Computed values

HSE06 run on α-Al2O3, Ni-for-Al substitution, charge 0, spin 1/2, about C1 symmetry, nucleus: O with 3 Al at 1.84 to 1.94 Å and 1 Ni at 1.94 Å, 1.94 Å from the atom with the most spin finished: ¹⁷O HFC principal value A_ii (lowest in magnitude) = -27.9 MHz, ¹⁷O HFC principal value A_ii (second largest in magnitude) = -28.0 MHz, principal component of A(¹⁷O) with the largest absolute value = -51.5 MHz, A_iso^core(¹⁷O) = 5.16 MHz
HSE06 run on m-HfO2, Al-for-Hf substitution complexed with an interstitial Cu atom, charge +1, spin 1/2, about C1 symmetry, nucleus: O with 1 Cu at 1.92 Å and 3 Hf at 2.12 to 2.18 Å, 1.92 Å from the atom with the most spin finished: ¹⁷O HFC principal value A_ii (lowest in magnitude) = -14.5 MHz, ¹⁷O HFC principal value A_ii (second largest in magnitude) = -14.7 MHz, principal component of A(¹⁷O) with the largest absolute value = -56.1 MHz, A_iso^core(¹⁷O) = 10.7 MHz
HSE06 run on rutile GeO2, Al-for-Ge substitution complexed with an Al-for-Ge substitution, charge 0, spin 1, about Cs symmetry, nucleus: O with 2 Ge at 1.85 to 1.89 Å and 1 Al at 1.89 Å, 2.67 Å from the atom with the most spin, mean of 2 alike finished: ¹⁷O HFC principal value A_ii (lowest in magnitude) = -0.27 MHz, ¹⁷O HFC principal value A_ii (second largest in magnitude) = 1.70 MHz, principal component of A(¹⁷O) with the largest absolute value = -6.92 MHz, A_iso^core(¹⁷O) = 2.65 MHz
HSE06 run on HfZrO4 [Pc], Sr-for-Hf substitution complexed with a W-for-Hf substitution, polar orthorhombic phase, Hf and Zr in alternate (001) planes, charge -2, spin 1, about C1 symmetry, nucleus: O with 1 W at 2.07 Å, 1 Hf at 2.13 Å and 1 Zr at 2.15 Å, 2.07 Å from the atom with the most spin finished: ¹⁷O HFC principal value A_ii (lowest in magnitude) = -0.61 MHz, ¹⁷O HFC principal value A_ii (second largest in magnitude) = 0.67 MHz, principal component of A(¹⁷O) with the largest absolute value = 6.03 MHz, A_iso^core(¹⁷O) = 1.14 MHz
HSE06 run on m-ZrO2, Ge-for-Zr substitution complexed with a La-for-Zr substitution, charge 0, spin 1/2, about C1 symmetry, nucleus: O with 3 Zr at 2.13 to 2.18 Å and 1 O at 2.15 Å, with the most spin (remark: a lower, rearranged state exists) finished: ¹⁷O HFC principal value A_ii (lowest in magnitude) = 23.2 MHz, ¹⁷O HFC principal value A_ii (second largest in magnitude) = 23.4 MHz, principal component of A(¹⁷O) with the largest absolute value = -247 MHz, A_iso^core(¹⁷O) = 77.6 MHz
HSE06 run on B1 MgO, Na-for-Mg substitution complexed with the Mg vacancy, charge 0, spin 3/2, about Cs symmetry, nucleus: O with 5 Mg at 2.13 to 2.22 Å, 2.9 Å from the atom with the most spin finished: ¹⁷O HFC principal value A_ii (lowest in magnitude) = 22.5 MHz, ¹⁷O HFC principal value A_ii (second largest in magnitude) = 23.2 MHz, principal component of A(¹⁷O) with the largest absolute value = -91.0 MHz, A_iso^core(¹⁷O) = 32.0 MHz
HSE06 run on β-Ga2O3, Fe-for-Ga substitution complexed with a Zn-for-Ga substitution, charge -1, spin 5/2, on the Ga site with 4 O at a mean 1.84 Å and the Ga site with 6 O at a mean 2.00 Å, about C1 symmetry, nucleus: O with 2 Ga at 1.83 Å and 1 Fe at 1.97 Å, 1.97 Å from the atom with the most spin finished: ¹⁷O HFC principal value A_ii (lowest in magnitude) = -12.6 MHz, ¹⁷O HFC principal value A_ii (second largest in magnitude) = -15.0 MHz, principal component of A(¹⁷O) with the largest absolute value = -19.7 MHz, A_iso^core(¹⁷O) = 2.38 MHz